formula; symmetry; case; theory; remark; formation energy [eV/atom]; experiment
hexagonal ordered Hg0.5Cd0.5S; No. 186; -; DFT-PBEsol; -; -0.39; -
trigonal zirconium silicate; No. 150; -; revTPSS; doubtful: it includes the strain energy of another functional's geometry; -2.93; ZrSiO4 (zircon, I41/amd): formation enthalpy -2033.4 kJ/mol (298 K)
tetragonal Ba2 F8 Pb1 Sn1; No. 99; -; PET-MAD-S 1.6+D3(BJ) (machine-learned potential); -; -3.39; -
monoclinic manganese phosphorus trisulfide; No. 12; -; rev-vdW-DF2; -; -0.48; -
tetragonal Hf1 O8 Sn2 Zr1; No. 115; -; LAK; doubtful: it includes the strain energy of another functional's geometry; -2.88; -
tetragonal O4 Ti1 V1; No. 119; relaxed from F222; DFT (LDA); doubtful: it includes the strain energy of another functional's geometry; -3.06; -
TiTaC2; R-3m; -; DFT (LDA); doubtful: it includes the strain energy of another functional's geometry; -0.91; -
orthorhombic C1 Se1 Sn1 Zn1; No. 24; -; DFT-PBE; -; 0.26; -
cubic zinc oxide; No. 216; -; DFT-PBE; -; -1.40; ZnO (wurtzite, P63mc): formation enthalpy -350 kJ/mol (300 K)
cubic Co1 Fe14 Ni1; No. 221; -; DFT-PBE; -; -0.01; -
monoclinic In3 Li5 O4; No. 12; -; DFT-PBE; -; -1.18; -
tetragonal O6 Pb2 Sn1 Zr1; No. 107; -; DFT-PBE; doubtful: it includes the strain energy of another functional's geometry; -1.93; -